{"compound": "InGaZnO₄ (amorphous, low density, 4.75 g/cm³)", "system": "O atom (bonded to 2 In, 1 Ga and 1 Zn; 2.65 Å from the defect) at an O vacancy holding two H (charge +2; as one H on metal and a hydroxyl; the missing O was bonded to 1 Ga and 2 Zn; nearest metals Ga at 1.8 Å, Zn at 2.5 Å, Zn at 2.8 Å, In at 3.1 Å and Ga at 3.7 Å)", "method": "LAK on r²SCAN geometries", "remark": "such values missed their lab check; a learned potential made the glass", "quadrupole coupling C_Q of ¹⁷O [MHz]": -2.11}